{"formula": "BaSrMgAs2 (100) surface", "sg": "#36", "case": "film thickness 6.8 Å", "xc": "r2SCAN", "electron affinity [eV]": 2.93}
{"formula": "CaPtH4 (100) surface", "sg": "#71", "case": "film thickness 5.8 Å", "xc": "TM", "electron affinity [eV]": 3.47}